Simulation summary

According to GGA-PBEsol, a (010)-oriented surface of TiMoSi2 [No. 11] (6.0 Å thick film) has an average nearest-neighbour interatomic distance of 2.434 angstrom, a distance between the top and bottom atomic planes of the slab of 4.173 angstrom and a shortest nearest-neighbor distance of 2.389 angstrom.

According to GGA-PBEsol, a (100)-oriented surface of InGaAl3As5 [No. 44] (4.1 Å thick film) has an average nearest-neighbour interatomic distance of 2.423 angstrom, a distance between the top and bottom atomic planes of the slab of 3.025 angstrom and a shortest nearest-neighbor distance of 2.393 angstrom.

At the GGA-PBE level, a (001)-oriented surface of HfTi2N3 [No. 71] (13.9 Å thick film) shows an average nearest-neighbour interatomic distance of 2.120 angstrom, a distance between the top and bottom atomic planes of the slab of 12.30 angstrom and a shortest nearest-neighbor distance of 2.028 angstrom.

At the GGA-PBEsol level, the (110) surface of GeSiO4 [C2221] (15.0 Å film) shows an average nearest-neighbour interatomic distance of 1.646 angstrom, a distance between the top and bottom atomic planes of the slab of 13.88 angstrom and a shortest nearest-neighbor distance of 1.604 angstrom.

At the GGA-PBE level, the (101) surface of φ-AgIn2 [I4/mcm] (8.9 Å film) shows an average nearest-neighbour interatomic distance of 2.916 angstrom, a distance between the top and bottom atomic planes of the slab of 7.575 angstrom and a shortest nearest-neighbor distance of 2.855 angstrom.

At the GGA-PBEsol level, a (11-20)-oriented surface of Ga2AlBAs4 [No. 156] (3.8 Å thick film) shows an average nearest-neighbour interatomic distance of 2.240 angstrom, a distance between the top and bottom atomic planes of the slab of 2.615 angstrom and a shortest nearest-neighbor distance of 1.981 angstrom.

At the GGA-PBE level, a (11-20)-oriented surface of Ga5P3As2 [No. 160] (4.0 Å thick film) shows an average nearest-neighbour interatomic distance of 2.340 angstrom, a distance between the top and bottom atomic planes of the slab of 2.632 angstrom and a shortest nearest-neighbor distance of 2.307 angstrom.

At the r²SCAN level, a (110)-oriented surface of CaC2-type barium dioxide (8.0 Å thick film) shows an average nearest-neighbour interatomic distance of 1.890 angstrom, a distance between the top and bottom atomic planes of the slab of 5.302 angstrom and a shortest nearest-neighbor distance of 1.491 angstrom.

At the GGA-PBEsol level, a (001)-oriented surface of alpha-sodium vanadium trioxide (5.5 Å thick film) shows an average nearest-neighbour interatomic distance of 1.800 angstrom, a distance between the top and bottom atomic planes of the slab of 5.984 angstrom and a shortest nearest-neighbor distance of 1.605 angstrom.

At the GGA-PBE level, a (010)-oriented surface of B27 titanium monosilicide (5.5 Å thick film) shows an average nearest-neighbour interatomic distance of 2.451 angstrom, a distance between the top and bottom atomic planes of the slab of 3.896 angstrom and a shortest nearest-neighbor distance of 2.377 angstrom.

At the GGA-PBEsol level, the (010) surface of NbSb2 [C2/m] (3.6 Å film) shows an average nearest-neighbour interatomic distance of 2.653 angstrom, a distance between the top and bottom atomic planes of the slab of 3.170 angstrom and a shortest nearest-neighbor distance of 2.647 angstrom.

At the GGA-PBEsol level, a (001)-oriented surface of PdNiGeSi [No. 11] (6.0 Å thick film) shows an average nearest-neighbour interatomic distance of 2.336 angstrom, a distance between the top and bottom atomic planes of the slab of 4.930 angstrom and a shortest nearest-neighbor distance of 2.271 angstrom.